First-principles data

[DFT-PBEsol] Mo2S2SeTe, 2D slab, +2.4% equibiaxial in-plane strain (remark: doubtful): ionization potential = 5.7 eV
[DFT-PBEsol] MgCdCo2Te4 (I-4m2): volume = 22 Å³/atom
[AM05] Cd3Au4Zr2 (#12) (remark: doubtful: it includes the strain energy of another functional's geometry): formation energy = -0.4 eV/atom
[DFT-PBEsol] Nb3MoC2N2 (P3m1): volume = 10 Å³/atom
[PBEsol+D3(BJ)] Na3TeF (#221), (001) plane strained biaxially by +1.5%: electron effective mass = 0.23 m_e
[PET-OMAD-S+D3(BJ) (machine-learned potential)] InAl4AsPSb3 (P1), P1 order with 80% unlike pairs: bulk modulus = 61 GPa
[DFT-HSE06] BiIn2Se (#227): calculated band gap = 0.0 eV
[DFT-HSE06] SnBi4Se4 (#12) (remark: doubtful: the gap is so narrow that the bands may be crossed or inverted): calculated band gap = 0.1 eV
[DFT-r2SCAN] Zn2LaSrSi2 (#164), +2.25% biaxial strain in (0001), no Poisson relaxation: calculated band gap = 0.0 eV
[DFT (LDA)] Sr2PtGe (R3m): elastic constant C33 = 31.24 GPa, elastic constant C44 = 3.51 GPa, Poisson's ratio (Hill average) = 0.363
[PET-OMat-S (machine-learned potential)] Ca2NiO3F (P4/nmm): shear modulus (Hill average) = 42.58 GPa, Young's modulus (Hill average) = 112.3 GPa, elastic constant C11 = 173.6 GPa, elastic constant C12 = 58.39 GPa, elastic constant C13 = 74.83 GPa, elastic constant C33 = 165.0 GPa
[DFT-r2SCAN] AuNaTe2 (#12): formation energy = -0.5 eV/atom
[DFT-HSE06] Ag4Au (#87): bulk modulus = 98 GPa
[DFT-r2SCAN] ZnIr3V2 (#123), under 1.5 GPa pressure: change in volume = -0.572 %
[DFT-PBEsol] NiPdFe (#40): density of states within about 0.2 eV of the Fermi level = 0.810 states/eV per atom, spin polarisation near the Fermi level = -65.29 %, largest spin moment on one atom = 2.890 μB, energy relative to the Amm2 structure = 12.02 meV/atom
[rVV10] CS2 (P42/mnm), at 1.5 GPa: volume = 23 Å³/atom